First-principles data

With DFT (LDA), we obtain for Pb3HfSn2O9 (Cmmm) (remark: doubtful) a mh* (harmonic average over directions) of 0.539 m_e.
Calculations on Ca2ZrTiO6 (Fm-3m) with LAK yield a mh* (harmonic average over directions) of 1.274 m_e.